Simulation summary

Al2CuAgO4 in P-6m2 / AK13 (remark: doubtful) / reciprocal of the direction-averaged inverse hole effective mass 6.978 mₑ
SnGeBi4Se8, free-standing 2D crystal / GGA-PBEsol / cell length a 4.081 Å / unit cell dimension b 7.062 Å / avg. NN distance rNN 2.814 Å / separation of the outermost nuclei along the surface normal 10.59 Å
CuSn3O4 in P4mm, +2% biaxial strain in the (001) plane, other dimensions held / r²SCAN+rVV10 / avg. NN distance rNN 2.135 Å / shortest Cu–neighbor distance in the first coordination shell 1.959 Å / first-shell Cu bond distance (max.) 1.967 Å
Ni4Se in P-421c / r²SCAN (remark: doubtful: it includes the strain energy of another functional's geometry) / enthalpy of formation 0.09 eV/atom